First-principles data

K2SrSnTe4 (space group I-42m) | r2SCAN+rVV10 | field gradient Vzz (K): -1.34 ×10²¹ V/m² | field gradient's asymmetry (K): 0.01 | quadrupole coupling size (K): 1.96 MHz | highest NQR line (K): 0.980 MHz | field gradient Vzz (Sr): -4.75 ×10²¹ V/m² | field gradient's asymmetry (Sr): 0.00